DFT results

Q: What does GGA-PBEsol give for the Au2Bi2InSn (11-20) surface [R3m] (slab thickness = 9.4 Å)?
A: The density of states within about 0.2 eV of the Fermi level is 0.515 states/eV per atom.

Task: estimate the PBE+D3(BJ) result for a sheet of NbS2 [P63/mmc] (3 layers).
Answer: density of states within about 0.2 eV of the Fermi level 0.837 states/eV per atom

Task: estimate the DFT-LDA result for 3R-S2Ta [R3m].
Answer: density of states within about 0.2 eV of the Fermi level 0.746 states/eV per atom and mean Fermi velocity 2.770 10⁵ m/s

Q: What does vdW-DF-cx give for the (100) face of O2V(R) (slab thickness = 9.2 Å)?
A: The density of states within about 0.2 eV of the Fermi level is 0.408 states/eV per atom, the spin polarisation near the Fermi level is 95.58 % and the largest spin moment on one atom is 1.349 μB.

Q: What does GGA-PBE give for MoFePt2 [P4/mmm]?
A: The density of states within about 0.2 eV of the Fermi level is 0.609 states/eV per atom, the mean Fermi velocity is 4.542 10⁵ m/s, the spin polarisation near the Fermi level is -29.88 % and the largest spin moment on one atom is 2.957 μB.

Q: What does r²SCAN give for the CTaTi (110) surface [Imma] (slab thickness = 8.7 Å)?
A: The density of states within about 0.2 eV of the Fermi level is 0.580 states/eV per atom.

Q: What does GGA-PBEsol give for a (0001) film of Cu3Sn (~9 Å thick)?
A: The density of states within about 0.2 eV of the Fermi level is 0.286 states/eV per atom.

Q: What does r²SCAN give for the (11-20) surface of CoRu [R-3m] (7.7 Å film)?
A: The density of states within about 0.2 eV of the Fermi level is 1.156 states/eV per atom, the spin polarisation near the Fermi level is -13.32 % and the largest spin moment on one atom is 1.909 μB.

Q: What does GGA-PBEsol give for Co3Cu [I4/mmm]?
A: The density of states within about 0.2 eV of the Fermi level is 1.292 states/eV per atom, the mean Fermi velocity is 2.406 10⁵ m/s, the spin polarisation near the Fermi level is -75.61 % and the largest spin moment on one atom is 1.651 μB.

Task: estimate the GGA-PBE result for the Si4TaTi (110) surface [F222] (slab thickness = 8.2 Å).
Answer: density of states within about 0.2 eV of the Fermi level 0.512 states/eV per atom

Q: What does GGA-PBEsol give for the C14 Mn2Zr (10-10) surface (slab thickness = 12.6 Å)?
A: The density of states within about 0.2 eV of the Fermi level is 1.289 states/eV per atom, the spin polarisation near the Fermi level is 16.06 % and the largest spin moment on one atom is 2.961 μB.

Task: estimate the GGA-PBE result for C2HgPbTi4 [P-6m2].
Answer: density of states within about 0.2 eV of the Fermi level 0.396 states/eV per atom

Task: estimate the GGA-PBE result for a sheet of 1T-Se2Ti [P-3m1] (2L).
Answer: density of states within about 0.2 eV of the Fermi level 0.281 states/eV per atom

Q: What does AM05 give for the N2NbZr (11-20) surface [P-6m2] (slab thickness = 7.6 Å)?
A: The density of states within about 0.2 eV of the Fermi level is 0.640 states/eV per atom.

Task: estimate the GGA-PBEsol result for a (001) film of Ag2Al2Cu (~9 Å slab cut parallel to {110} of the tetragonal parent structure, with Au occupying the outermost Ag sites).
Answer: density of states within about 0.2 eV of the Fermi level 0.325 states/eV per atom

Q: What does DFT-LDA give for the (10-10) surface of Hf2CN [P-3m1] (10.9 Å film)?
A: The density of states within about 0.2 eV of the Fermi level is 0.489 states/eV per atom.